DFT results

Crystal	Space group	Theory	VRH shear modulus G [GPa]	E_Hill [GPa]	Poisson's ratio (Voigt–Reuss–Hill average)	Longitudinal sound speed in the polycrystalline material [km s⁻¹]	Transverse sound velocity vt of the polycrystalline aggregate [km s⁻¹]	Debye temperature (elastic) [K]
Ti2Nb2RuAl7	Imm2	PET-OMat-S (machine-learned potential)	67.02	171.5	0.280	6.625	3.663	483.9
La2CoRu2Ni	C2/m	MACE-MPA-0 (machine-learned potential)	20.91	59.07	0.412	3.897	1.504	194.1